DFT results

r²SCAN with HSE06 band edges predicts that a substitutional O impurity at the P site in tetragonal ordered MgSn0.5Ge0.5P2 [I-4] has a ZPL for capture of a valence-band hole (initial charge state -1) of 1.17 eV, a structural relaxation energy after a defect of charge -1 captures a hole of 0.39 eV, a mean phonon energy of the q → q + 1 hole-capture transition with q = -1 of 29 meV, a Huang–Rhys factor (lower bound) for hole capture in the -1 charge state of 13.4, a classical barrier for nonradiative hole capture in charge state -1 of 0.40 eV and a PL band maximum ħω_max for radiative capture of a VBM hole in charge state -1 of 0.78 eV. r²SCAN with HSE06 band edges predicts that a substitutional S impurity at the P site in beta-ZnP2 [P21/c] (4e site (0.38, 0.57, 0.72)) has a zero-phonon energy for electron capture at a centre of charge +1 of 0.88 eV, an E_rel (e⁻ capture at q = +1) of 0.30 eV, an average phonon energy for electron capture in charge state +1 of 26 meV, a lower limit of the Huang-Rhys parameter for electron capture at q = +1 of 11.6, a classical barrier height E_b for radiationless electron capture at defect charge +1 of 0.28 eV and a PL peak position for radiative electron capture by the +1 charge state of 0.58 eV. r²SCAN with HSE06 band edges gives a substitutional Li impurity at the Ca site in cubic ordered Sr0.25Ca0.75O [Pm-3m] (remark: further charges may be stable) a zero-phonon energy for electron capture at a centre of charge 0 of 4.25 eV, an E_rel (e⁻ capture at q = 0) of 0.83 eV, an average phonon energy for electron capture in charge state 0 of 50 meV, a lower limit of the Huang-Rhys parameter for electron capture at q = 0 of 16.8, a classical barrier height E_b for radiationless electron capture at defect charge 0 of 3.51 eV and a PL peak position for radiative electron capture by the 0 charge state of 3.42 eV. r²SCAN with HSE06 band edges predicts that a substitutional N impurity at the O site in triclinic Ca4 O19 P6 [P-1] (2i position, fractional coordinates 0.39, 0.73, 0.72) has a zero-phonon energy for electron capture at a centre of charge 0 of 5.53 eV, an E_rel (e⁻ capture at q = 0) of 1.51 eV, an average phonon energy for electron capture in charge state 0 of 88 meV, a lower limit of the Huang-Rhys parameter for electron capture at q = 0 of 17.1, a classical barrier height E_b for radiationless electron capture at defect charge 0 of 2.69 eV and a PL peak position for radiative electron capture by the 0 charge state of 4.02 eV. r²SCAN with HSE06 band edges predicts that a substitutional In impurity at the Ge site in hexagonal Ca3 Ge4 [P63/m] (Wyckoff position 6h (0.37, 0.06, 0.25)) has a ZPL for capture of a valence-band hole (initial charge state -1) of 0.38 eV, a structural relaxation energy after a defect of charge -1 captures a hole of 0.09 eV, a PL band maximum ħω_max for radiative capture of a VBM hole in charge state -1 of 0.30 eV and a luminescence band width at 300 K for capture of a hole by the defect with charge -1 of 0.16 eV. r²SCAN with HSE06 band edges predicts that a Zn monovacancy in orthorhombic Ag1 P1 S4 Zn1 [Pna21] (remark: further charges may be stable) has a zero-phonon energy for electron capture at a centre of charge -1 of 2.28 eV, an E_rel (e⁻ capture at q = -1) of 0.66 eV, an average phonon energy for electron capture in charge state -1 of 42 meV, a lower limit of the Huang-Rhys parameter for electron capture at q = -1 of 15.6, a classical barrier height E_b for radiationless electron capture at defect charge -1 of 1.01 eV and a PL peak position for radiative electron capture by the -1 charge state of 1.63 eV. r²SCAN+rVV10 with HSE06 band edges gives a Te-on-In antisite in monoclinic Al1 In1 Te3 [Cc] (remark: further charges may be stable) a zero-phonon energy for electron capture at a centre of charge 0 of 0.98 eV, an E_rel (e⁻ capture at q = 0) of 0.35 eV, an average phonon energy for electron capture in charge state 0 of 18 meV, a lower limit of the Huang-Rhys parameter for electron capture at q = 0 of 19.5, a classical barrier height E_b for radiationless electron capture at defect charge 0 of 0.28 eV and a PL peak position for radiative electron capture by the 0 charge state of 0.63 eV. r²SCAN with HSE06 band edges predicts that an O interstitial in monoclinic Cl1 Dy1 Mo1 O4 [C2/m] has a zero-phonon energy for electron capture at a centre of charge -1 of 2.37 eV, an E_rel (e⁻ capture at q = -1) of 1.73 eV, an average phonon energy for electron capture in charge state -1 of 56 meV, a lower limit of the Huang-Rhys parameter for electron capture at q = -1 of 30.7 and a classical barrier height E_b for radiationless electron capture at defect charge -1 of 0.06 eV.